First-principles data

formula  symmetry  theory  V/N [A^3/atom]
monoclinic Ga$_{4}$Se$_{3}$S  Cm, No. 8  r²SCAN+D3(BJ)  23.7
Ba4CuAu2Zn  Cm  PET-OMAD-S (machine-learned potential)  32.0
La2Co5IrRh4  C2/m  MACE-MPA-0 (machine-learned potential)  16.3
Ga2AlB2As5  Cm  GGA-PBEsol  18.8
tetragonal Ni$_{2}$Rh$_{4}$Ti$_{2}$B  I4/mmm, No. 139  r²SCAN  12.6
tetragonal In$_{3}$Ti  I4/mmm, No. 139  PET-OMAD-S (machine-learned potential)  20.5
monoclinic Ga$_{3}$SiCPN$_{2}$  Pm, No. 6  MS-B86bl  13.1
cubic Cu$_{3}$Ti  Pm$\bar{3}$m, No. 221  r²SCAN  13.1
orthorhombic Al$_{5}$Co$_{4}$Ir  Cmmm, No. 65  r²SCAN  11.8
hexagonal CrHf$_{2}$B$_{6}$  P6/mmm, No. 191  GGA-PBEsol  9.1
rhombohedral InHf$_{2}$C  R3m, No. 160  r²SCAN  17.6
monoclinic Zr$_{4}$Se$_{2}$Te$_{3}$S$_{3}$  Cm, No. 8  rVV10  27.8